Task: estimate the HSE result for La2ZnO2 in I4/mmm.
Answer: near-Fermi-level density of states (DOS, window half-width ≈ 0.4 eV) 0.397 states/eV per atom

Task: estimate the r²SCAN result for a substitutional Cd impurity at the Al site (Cd(Al)) in tetragonal Al2ZrSi in I4/mmm (1/18 substitution).
Answer: near-Fermi-level density of states (DOS, window half-width ≈ 0.4 eV) 0.335 states/eV per atom

Q: What does GGA-PBEsol give for a substitutional Al impurity at the Si site (Al(Si)) (next to 2 Hf, 5 Si, 2 Ti and 1 Zr) in orthorhombic TiZrHf2Si8 in C222 (12.5% Al doping)?
A: The near-Fermi-level density of states (DOS, window half-width ≈ 0.4 eV) is 0.431 states/eV per atom.

Task: estimate the optPBE-vdW result for a substitutional Rh impurity at the Ag site (Rh(Ag)) in tetragonal AgTi2 in I4/mmm (1/9 substitution).
Answer: near-Fermi-level density of states (DOS, window half-width ≈ 0.4 eV) 0.786 states/eV per atom

Task: estimate the GGA-PBEsol result for monoclinic AgPd2Ca2 in C2/m (remark: doubtful: it relaxed to a cell whose proportions differ from the given one's by over 8%).
Answer: near-Fermi-level density of states (DOS, window half-width ≈ 0.4 eV) 0.355 states/eV per atom

Q: What does GGA-PBEsol give for a substitutional Al impurity at the Ge site (Al(Ge)) (5-fold site) in tetragonal Zn4CaGe3 in P4/mmm (1/12 substitution)?
A: The near-Fermi-level density of states (DOS, window half-width ≈ 0.4 eV) is 0.207 states/eV per atom.

Task: estimate the GGA-PBEsol result for orthorhombic In6La5Sr in Immm.
Answer: near-Fermi-level density of states (DOS, window half-width ≈ 0.4 eV) 0.771 states/eV per atom

Q: What does r²SCAN give for tetragonal AuSr2 in I4/mcm?
A: The near-Fermi-level density of states (DOS, window half-width ≈ 0.4 eV) is 0.748 states/eV per atom.

Q: What does HSEsol give for monoclinic Cu5Ni6Ta in P2/m?
A: The near-Fermi-level density of states (DOS, window half-width ≈ 0.4 eV) is 0.314 states/eV per atom.

Task: estimate the GGA-PBEsol result for tetragonal PdRhLa4 in P4/mcc.
Answer: near-Fermi-level density of states (DOS, window half-width ≈ 0.4 eV) 1.237 states/eV per atom

Task: estimate the GGA-PBEsol result for a neutral Au vacancy in PtPdAuBi in F-43m (32-atom cell).
Answer: near-Fermi-level density of states (DOS, window half-width ≈ 0.4 eV) 0.448 states/eV per atom

Q: What does r2SCAN+SOC give for a neutral vanadium-on-Mo antisite defect in a sheet of VMoS4 (cell size N_atoms = 36)?
A: The near-Fermi-level density of states (DOS, window half-width ≈ 0.4 eV) is 0.522 states/eV per atom.

Task: estimate the rVV10 result for Ta substituting for Zr in ZrMoS2Te2 in Cm (16.7% Ta).
Answer: near-Fermi-level density of states (DOS, window half-width ≈ 0.4 eV) 0.658 states/eV per atom

Task: estimate the r²SCAN result for a substitutional Na impurity at the Sn site (Na(Sn)) in monoclinic SnCu2Te3 in Cm (1/5 substitution).
Answer: near-Fermi-level density of states (DOS, window half-width ≈ 0.4 eV) 0.342 states/eV per atom

Q: What does r2SCAN+D3(BJ) give for the neutral Al vacancy (V(Al)) in tetragonal AlGaMg6 in P4/mmm (cell size N_atoms = 64)?
A: The near-Fermi-level density of states (DOS, window half-width ≈ 0.4 eV) is 0.355 states/eV per atom.

Task: estimate the r²SCAN result for a substitutional Ga impurity at the Co site (Ga(Co)) (next to 1 Cu, 1 In and 6 Sb) in trigonal Co2Cu2In3Sb3 in P3m1 (1/6 substitution).
Answer: near-Fermi-level density of states (DOS, window half-width ≈ 0.4 eV) 0.456 states/eV per atom

Task: estimate the GGA-PBEsol result for monoclinic Cu5PtNi5W in Cm (remark: doubtful: the average over energy may be far from the value at the Fermi level itself, and can even change the other way).
Answer: near-Fermi-level density of states (DOS, window half-width ≈ 0.4 eV) 0.618 states/eV per atom

Task: estimate the rev-vdW-DF2 result for a substitutional Cu impurity at the Hf site (Cu(Hf)) (6-fold site) in tetragonal Hf3Si2 in P4/mbm (1/18 substitution).
Answer: near-Fermi-level density of states (DOS, window half-width ≈ 0.4 eV) 0.590 states/eV per atom

Q: What does LDA give for hexagonal Hf3B2Bi in P63/mmc (remark: doubtful)?
A: The near-Fermi-level density of states (DOS, window half-width ≈ 0.4 eV) is 0.417 states/eV per atom.

Q: What does HSE give for rhombohedral SmC3O6H3 in R3m?
A: The near-Fermi-level density of states (DOS, window half-width ≈ 0.4 eV) is 0.204 states/eV per atom, the spin polarization near the Fermi level is 100 % and the max. atomic spin moment ms is 4.977 Bohr magnetons.

Q: What does GGA-PBEsol give for Co3Ni in I4/mmm?
A: The near-Fermi-level density of states (DOS, window half-width ≈ 0.4 eV) is 1.068 states/eV per atom, the spin polarization near the Fermi level is -64.31 % and the max. atomic spin moment ms is 1.693 Bohr magnetons.

Q: What does AM05 give for triclinic V9Se8 in P1?
A: The near-Fermi-level density of states (DOS, window half-width ≈ 0.4 eV) is 0.684 states/eV per atom.

Task: estimate the r2SCAN+rVV10 result for orthorhombic NiPt6Mg5 in Immm.
Answer: near-Fermi-level density of states (DOS, window half-width ≈ 0.4 eV) 0.451 states/eV per atom

Task: estimate the vdW-DF-cx result for a neutral Ni-on-Ag antisite in NiAgS4 in P2/c (24-atom cell).
Answer: near-Fermi-level density of states (DOS, window half-width ≈ 0.4 eV) 0.500 states/eV per atom